{"compound": "B4 MgSe", "method": "DFT-HSE06", "calculated max. energy gap near EF [eV]": 3.639, "calculated ε(lowest unoccupied) − ε(highest occupied) [eV]": 3.639, "expt.": "MgSe (zincblende, F-43m): band gap = 4.0 eV"}
{"compound": "monoclinic Ag2HgSiSe2Te2", "space_group": "C2, no. 5", "system": "neutral Se-on-Si antisite (Se_Si), relative to the pure elements, supercell of 32 atoms", "method": "DFT-PBEsol", "E_f [eV]": 1.81}
{"compound": "monoclinic FeAsTe", "space_group": "P21/c, no. 14", "method": "DFT-HSE06", "average volume per atom [Å^3/atom]": 17.6}
{"compound": "tetragonal IrRh2Al3(110)", "space_group": "P4/mmm, no. 123", "system": "film 8.4 angstroms in thickness", "method": "DFT-PBEsol", "E_vac − EF [eV]": 5.01}
{"compound": "Mo3B4", "space_group": "Immm", "method": "HSE12s", "D(E) averaged from about 0.4 eV below to about 0.4 eV above EF [states/eV per atom]": 0.347}
{"compound": "Y6AlSb2", "space_group": "P-62m", "system": "neutral Al-on-Sb antisite, 27-atom cell, from the pure elements", "method": "DFT-PBEsol", "E_f [eV]": 1.89}
{"compound": "monoclinic KH3Cu2P2O8F2", "space_group": "C2/m, no. 12", "system": "neutral O vacancy (V_O) (site 2 of 3), periodic cell with 36 atoms", "method": "DFT-HSE06", "calculated ε(lowest unoccupied) − ε(highest occupied) [eV]": 2.592, "total spin magnetic moment of the cell [Bohr magnetons]": 4, "largest atomic spin magnetic moment [Bohr magnetons]": 0.802}
{"compound": "monoclinic In2GaAl3N6", "space_group": "Pm, no. 6", "system": "Si incorporated on the N sublattice (Si_N) (site 2 of 6), with 8.33% silicon", "method": "DFT-PBEsol", "remark": "doubtful", "total spin magnetic moment of the cell [Bohr magnetons]": 0.500, "largest atomic spin magnetic moment [Bohr magnetons]": 0.124}